Calculated properties

compound	symmetry	theory	N_3d(E_F) of Ca in states/(eV·Ca atom)	N_4d(E_F) of Rh in states/(eV·Rh atom)	N_5s(E_F) of Sb in states/(eV·Sb atom)	N_5p(E_F) of Sb in states/(eV·Sb atom)
RhCaSb	Pnma	r2SCAN meta-GGA	0.30	0.70	0.038	0.51